{"compound": "tetragonal Ti4MnFe2Pd", "space_group": "P4/mmm, No. 123", "method": "BEEF-vdW", "remark": "doubtful: it includes the strain energy of another functional's geometry", "energy of mixing from Ti4Mn3Pd and Ti4Fe3Pd in the P4/mmm structure [meV/atom]": -26.64}
{"compound": "tetragonal Ti4Mn2FePd", "space_group": "I-4m2, No. 119", "method": "BEEF-vdW", "remark": "doubtful: it includes the strain energy of another functional's geometry", "energy of mixing from Ti4Mn3Pd and Ti4Fe3Pd in the P4/mmm structure [meV/atom]": -21.96}